Calculated properties

## dissociation of adsorbed AlH(CH₃)₂Cl into Al(CH₃)₂Cl* and H* on Al-terminated θ-CuAl₂(001)
RPBE//rev-vdW-DF2 results
remark: an adsorbate has partly split
activation barrier from the adsorbed reactant: 0.43 eV

## *SiBr₂Cl → *SiBrCl + *Br on t-MoSi₂(112) (tetragonal phase, Si-terminated)
RPBE//rev-vdW-DF2 results
activation barrier from the adsorbed reactant: 0.45 eV

## surface reaction CH₂CHCHC_ads → CHCHCHC_ads + H_ads on single-crystal Rh(111)
r²SCAN+rVV10//rev-vdW-DF2 results
remark: the same calculation in rev-vdW-DF2 missed its lab check; the slab's lower magnetic state isn't used
activation barrier from the adsorbed reactant: 0.59 eV

## the reaction Ti(NH3)Cl2* → Ti(HCl)(NH2)Cl* on N/Ti-terminated TiN(100)
optB88-vdW//rev-vdW-DF2 results
remark: the same calculation in rev-vdW-DF2 missed its lab check
activation barrier from the adsorbed reactant: 1.65 eV

## elementary step AlH₂Cl* → AlH₂* + Cl* at the Al/Rh-terminated (110) surface of RhAl
optB88-vdW//rev-vdW-DF2 results
remark: the same calculation in rev-vdW-DF2 missed its lab check
activation barrier from the adsorbed reactant: 0.57 eV
energy of the transition state relative to the gas-phase reactant: -2.37 eV

## reaction CoH(tmeda)Cl* → Co(tmeda)Cl* + H* on Al/Co-terminated CoAl(110), tmeda: tetramethylethylenediamine
rev-vdW-DF2 results
remark: this method missed its lab check; the program warned about an electronic state
activation barrier from the adsorbed reactant: 0.30 eV

## surface reaction BHBr_ads → BBr_ads + H_ads on single-crystal W(110)
RPBE//rev-vdW-DF2 results
activation barrier from the adsorbed reactant: 0.21 eV

## the reaction NH* → H* + N* on Ru(0001)
RPBE//rev-vdW-DF2 results
activation barrier from the adsorbed reactant: 1.09 eV